crystal  space group  measured  functional  formation energy per atom [eV atom⁻¹]
tetragonal Ca2IrGe2 (calcium iridium germanide)  P4/mbm  -  DFT-r2SCAN  -0.70
trigonal RbMnGaF6 (rubidium manganese gallium fluoride)  P312  -  r2SCAN+U  -3.00
(H3O)SbBr6·2H2O  P21/c  -  r2SCAN+rVV10  -0.81
monoclinic TlAg2CoF8 (thallium silver cobalt fluoride)  P2/m  -  r2SCAN+U  -1.78
monoclinic Sr2ZnTaO6 (strontium zinc tantalum oxide)  P2_1/c  -  DFT-r2SCAN  -2.73
tetragonal HfZrTi2P2 (hafnium zirconium titanium phosphide)  I4mm  -  DFT-r2SCAN  -1.24
cubic OsO2 (osmium oxide)  Pa-3  OsO2 (P42/mnm): formation enthalpy = -294.55 kJ/mol (298 K)  DFT-r2SCAN  -0.97
monoclinic Mn-Au-In compound MnAu3In  P2_1/m  -  DFT-r2SCAN  -0.24
Rb2TlTcI8  P2/m  -  r2SCAN+rVV10  -0.72
orthorhombic CeFe2GeN  Cmcm  -  DFT-r2SCAN  -0.70
tetragonal ordered Hf2.5Ti0.5In  I4/mmm  -  DFT-r2SCAN  -0.14
cubic Ca-Pd-In compound CaPd4In  F-43m  -  DFT-r2SCAN  -0.57
trigonal Rb2SnSb2Se6  P-3  -  r2SCAN+rVV10  -0.72
Ce3Pd20Ge6  Fm-3m  -  DFT-r2SCAN  -0.66
monoclinic La3Pd4Ge2 (lanthanum palladium germanide)  C2/m  -  DFT-r2SCAN  -0.91
orthorhombic La-Rh-Al compound La2Rh3Al9  Cmcm  -  DFT-r2SCAN  -0.83